Task: estimate the r²SCAN result for ordered LiMg0.75Hg0.25As (P-43m).
Answer: net spin moment 0.00 μB/atom

Task: estimate the GGA-PBE result for intermetallic DyRhSn (P-62m).
Answer: formation energy -0.89 eV atom⁻¹

Task: estimate the HSE result for HfP2S6 (Fdd2).
Answer: computed E_gap 3.24 eV

Task: estimate the r²SCAN result for Fe3Ge8Te8 (Cm).
Answer: volume 25.6 Å³ per atom

Q: What does GGA-PBE give for tantalum iridium silicide (TaIrSi) (Pnma)?
A: The formation energy is -0.81 eV atom⁻¹.

Task: estimate the r²SCAN result for cesium palladium fluoride (CsPd2F5) (Imma).
Answer: maximal altermagnetic spin-splitting energy 0.33 eV, mean altermagnetic band splitting 0.048 eV and stabilization energy of the best altermagnetic state over the best non-altermagnetic state 3.3 meV per magnetic atom

Q: What does PBEsol+DMFT at 600 K with a fixed double counting give for intermetallic LaCo2 (R3m) (double counting: fixed, kelvin: 600)?
A: The smaller of the magnetic-ion shares of the valence and conduction band edge states in DMFT, taken as 0 when no gap exists or a wide band sets it is 0.0 %.

Task: estimate the GGA-PBE result for ZrTi2B2O (Cmmm).
Answer: computed E_gap 0.00 eV

Task: estimate the r²SCAN result for intermetallic YMnIn (Amm2).
Answer: formation energy -0.39 eV atom⁻¹

Task: estimate the r²SCAN result for intermetallic NpAu2 (P6/mmm).
Answer: mass per unit volume 15.52 g/cm^3, decomposition energy (negative if stable) -96 meV atom⁻¹, atomization energy per atom 4.39 eV atom⁻¹ and density of states at the Fermi energy 0.73 per eV per atom

Task: estimate the HSE result for barium protactinium oxide (BaPa2O6) (Immm).
Answer: computed E_gap 4.14 eV

Q: What does GGA-PBE give for potassium strontium antimonide (KSrSb) (Pnma)?
A: The volume is 40.7 Å³ per atom.